Experimentally, Sr2IrO4 (I41/acd) has a saturation moment per atom of 0.02 μB (weak ferromagnetic net moment from canted spins). At the r2SCAN level, Sr2IrO4 (space group I4/mmm) (remark: the magnetic order is undecided) shows a net magnetic moment μ of 0.13 μ_B/atom.
At the HSE06 level, NdZnSbO (space group P4/nmm) (remark: 4f levels left out) shows a theoretical direct band gap of 0.83 eV.
At the PBEsol level, ScTi2Al5 (space group P4/mmm) shows a mass density of 3.47 g/cm^3, a decomposition energy (negative if stable) of 35 meV per atom and a total density of states (TDOS) at E_F of 0.74 per eV per atom.
According to r2SCAN, Sc6CAs2 (space group P21/c) has a largest local moment of 0.15 Bohr magnetons, a magnetization of 0.11 T, an abs(P(E_F)) of 12 % and an energetic preference for ferromagnetism over the lowest-lying alternative ordering of 9 meV per magnetic atom.